Simulation summary

K$_2$ZnSiTe$_4$ (I$\bar{4}$2m); r²SCAN; E$_f$ -0.7 eV/atom
ordered Mg$_{0.25}$Zn$_{0.75}$Se (P$\bar{4}$3m); r²SCAN; E$_f$ -1.0 eV/atom
lanthanum nickel arsenide LaNiAs$_2$ (I$\bar{4}$m2); r²SCAN; E$_f$ -1.0 eV/atom
Gd3CuO6 (P-1); r2SCAN+U+rVV10; E$_f$ -3.0 eV/atom